Crystal & Symmetry & Theory & Main component Vzz of the EFG tensor at In [×10²¹ V/m²] & EFG asymmetry (In) & Absolute value of the nuclear quadrupole coupling constant of indium [MHz] & Maximum indium nuclear quadrupole resonance (NQR) frequency [MHz] \\
\hline
Ba4Mg3In & P4/mmm & DFT (r2SCAN) & -5.24 & 0.00 & 97.8 & 16.3 \\